low-cristobalite SiO<sub>2</sub>(101) with 4.9 single silanol groups per square nanometre, reaction O-H* + SiMe3(OMe) → O-SiMe2(OMe)* + CH4 (first ligand exchange), in-plane supercell area 1.63 nm²
functional: transition-state theory on ωB97M-V//r²SCAN+rVV10 with a CCSD(T) cluster correction
remark: r2SCAN+rVV10 missed its lab check on barriers
log10 of the surface reaction rate constant in s⁻¹, starting from the adsorbed state, at 100 °C: -15.9
log10 of the surface reaction rate constant in s⁻¹, starting from the adsorbed state, at 200 °C: -10.1
log10 of the surface reaction rate constant in s⁻¹, starting from the adsorbed state, at 300 °C: -6.3
log10 of the surface reaction rate constant in s⁻¹, starting from the adsorbed state, at 400 °C: -3.6

chlorine-passivated (2×1) reconstruction of the silicon (001) surface, outside the reaction site, reaction Cl* + H* → HCl(g) (recombinative desorption) at the two atoms of one dimer (Ge-Cl and Ge-H), in-plane supercell area 2.36 nm²
functional: transition-state theory on ωB97M-V//r²SCAN+rVV10 with a CCSD(T) cluster correction
remark: r2SCAN+rVV10 missed its lab check on barriers; the products lie above the transition state
log10 k (k in s⁻¹) at 400 °C: -0.7
log10 k (k in s⁻¹) at 600 °C: 2.5
log10 k (k in s⁻¹) at 800 °C: 4.5
log10 k (k in s⁻¹) at 1000 °C: 5.8

otherwise H-covered Si(001)-2×1 with rebonded SB steps, reaction GeH4(g) → GeH3* + H* (dissociative adsorption) at two neighbouring rebonded atoms at a step's foot (bare Si and bare Si), 4.73 nm² cell
functional: transition-state theory on rev-vdW-DF2//r²SCAN+rVV10
remark: r2SCAN+rVV10 missed its lab check on barriers
log10 of the surface reaction rate constant in s⁻¹, starting from the adsorbed state, at 800 °C: 11.7
log10 of the surface reaction rate constant in s⁻¹, starting from the adsorbed state, at 1000 °C: 11.7